* RuGa2 (space group Fddd), (011) surface: r2SCAN meta-GGA surface energy 1.7 J/m²
* Mg3Al4Mo(HPO4)4(PO4)4·8H2O (space group P1): r2SCAN meta-GGA volume 10 Å³ per atom
* Cr3Ir7 (space group Amm2), (100) surface, slab: large: r2SCAN meta-GGA adsorption energy of H by r2SCAN -0.723 eV
* nickel disilicide (NiSi2) (space group Fm-3m), (110) surface, slab: large: the study of adsorption in BEEF-vdW (on RPBE's structures) spread of the adsorption energy of S over BEEF-vdW's ensemble 0.23 eV
* In2Sb4SnZn (space group I-42m): HSE06 hybrid DFT net magnetic moment 0.0 μB per atom
* LaAgZnAs2 (space group P3m1): r2SCAN+rVV10 formation energy -0.8 eV per atom
* Sr3NiZn2 (space group Pnma), (101) surface, slab: large: the study of adsorption in BEEF-vdW (on RPBE's structures) spread of the adsorption energy of H over BEEF-vdW's ensemble 0.14 eV, spread of the adsorption energy of S over BEEF-vdW's ensemble 0.22 eV, spread of the adsorption energy of H less that of S over BEEF-vdW's ensemble 0.16 eV
* BaRbS4Ta (space group Pnma), neutral point defect V_S: r2SCAN meta-GGA change of the net moment by a vacancy 0.00 μB
* Heusler InMnPd2, neutral point defect V_In: r2SCAN meta-GGA change of the net moment by a vacancy 0.67 μB
* Co4Si7Ta4 (space group I4/mmm), (100) surface: r2SCAN meta-GGA adsorption energy of H by r2SCAN -0.97 eV, adsorption energy of OH by r2SCAN -1.437 eV, adsorption energy of H less that of OH by r2SCAN 0.47 eV
* perovskite-type BRh3Tm, (100) surface: r2SCAN meta-GGA adsorption energy of H by r2SCAN -0.77 eV, adsorption energy of S by r2SCAN -2.951 eV, adsorption energy of H less that of S by r2SCAN 2.18 eV
* HfNi2Si3 (space group I4/mmm), (001) surface, slab: large: RPBE adsorption energy of H by RPBE -0.456 eV
* indium gallium zinc oxide (ZnInGaO4) (space group R3m): r2SCAN meta-GGA shear modulus 64 GPa, Young's modulus 171 GPa
* AlCuP2S6 (space group P21/c), (001) surface: r2SCAN meta-GGA ionization potential 6.2 eV
* Ruddlesden-Popper NaO4TiY (space group Pbcm): r2SCAN meta-GGA formation energy -3.3 eV per atom
* Mg3Rh3Sb (space group R-3m): r2SCAN meta-GGA net magnetic moment 0.0 μB per atom
* TiTaN3 (space group Pnma): HSE06 hybrid DFT calculated band gap 0.5 eV
* La4Pd3Sn (space group Pmm2), interstitial B: r2SCAN meta-GGA binding energy of one added B atom -0.66 eV, volume that one added B atom takes up 8.4 Å³, change of the cell's net moment with one B atom added 0.00 μB
* FeIn3 (space group P42/mnm): r2SCAN+rVV10 formation energy 0.1 eV per atom
* CoGe8Ni7 (space group P-1): r2SCAN meta-GGA volume 13 Å³ per atom
* Ag8BiGa7O16 (space group P1): r2SCANh formation energy -1.3 eV per atom
* AlGe (space group P-1): r2SCAN, harmonic lowest optical phonon at Γ (negative if imaginary) by r2SCAN 65 cm⁻¹, highest phonon at Γ without the LO shift by r2SCAN 382 cm⁻¹, lowest phonon among the waves that double the cell (negative if imaginary) by r2SCAN 40 cm⁻¹, most imaginary phonon (negative, or 0 if there is none) by r2SCAN 0 cm⁻¹, top of the phonon spectrum by r2SCAN 382 cm⁻¹, mean phonon frequency by r2SCAN 203 cm⁻¹
* barium pyroborate (Ba2B2O5) (space group P21/c): HSE06 hybrid DFT calculated least direct gap 5.79 eV
* Au5Cr (space group Cmmm): r2SCAN meta-GGA density 16.69 g/cm³, energy above competing phases 10 meV/atom, cohesive energy 3.49 eV/atom, states at Fermi level 0.25 per eV per atom